Simulation summary

[LDA] Cu2Ta3 [P-3m1]: theoretical bandgap energy = 0.00 eV
[HISS] HfSnSe2Te2 [P-3m1]: theoretical bandgap energy = 0.00 eV
[PBEsol+SOC] Mo2RuNi [Cmmm]: theoretical bandgap energy = 0.00 eV
[r2SCAN+rVV10] MgBiSbF12 [P1], +3% biaxial strain in the (001) plane: theoretical bandgap energy = 3.54 eV
[r2SCAN] Cd5STe4 [R3m], +0.8% uniaxial deformation along [1-100]: theoretical bandgap energy = 0.71 eV
[DD-RSH-CAM] InSbSSe2 [P3m1], +3% shear strain between [11-20] and [1-100]: theoretical bandgap energy = 0.79 eV
[TM] Zr2CuAl [I4/mmm]: theoretical bandgap energy = 0.00 eV
[TPSS] Ti2ZnAl3 [Cmmm]: theoretical bandgap energy = 0.00 eV
[HSE06] KLiMg2Bi2 [P4mm]: theoretical bandgap energy = 0.90 eV
[HSE06] Ba4Sb2O [I4mm], constrained to the Sr4Sb2O lattice: theoretical bandgap energy = 0.76 eV
[PBEsol] TiRu2Al3 [P4/mmm]: theoretical bandgap energy = 0.00 eV
[PBEsol] BaCd2Sb [P4mm]: theoretical bandgap energy = 0.00 eV
[DD-RSH-CAM] NaPH2 [Imm2]: theoretical bandgap energy = 3.53 eV
[GW (G0W0@HSE06)] GaAl2P2As [P3m1], at p = 0.5 GPa: theoretical bandgap energy = 2.25 eV
[r2SCAN0] cubic antiperovskite Sr3PbO (remark: doubtful: the cell isn't fully relaxed): theoretical bandgap energy = 1.02 eV
[HSEsol] SrSbAs [P3m1]: theoretical bandgap energy = 0.00 eV
[r2SCAN] Cs2Li2ThO4 [C2/m], on the lattice of Rb2Li2ThO4: theoretical bandgap energy = 3.10 eV
[HSE06] LiNbO3-type ZnTiO3 [R3c], -3% biaxial strain in the (0001) plane: theoretical bandgap energy = 4.51 eV [measured: unstrained ZnTiO3 (R-3): band gap = 3.1 eV]
[HSE03] CaMgZn2In [I-4m2], constrained to the CaMgZn2Al lattice: theoretical bandgap energy = 0.00 eV
[HISS] Pt2Cu3 [R-3m]: theoretical bandgap energy = 0.00 eV
[DD-PBE0] Al3As2Sb [I-4m2], +2.25% biaxial strain in the (110) plane, other dimensions held: theoretical bandgap energy = 1.39 eV
[PBEsol] PtAu2Cu9 [P-3m1]: theoretical bandgap energy = 0.00 eV
[RS-DDH] YAgGe2S4 [P2/m]: theoretical bandgap energy = 0.97 eV
[evGW@r2SCAN] InGa2AlSb4 [P-42m], +2% biaxial strain in (001), no Poisson relaxation: theoretical bandgap energy = 0.59 eV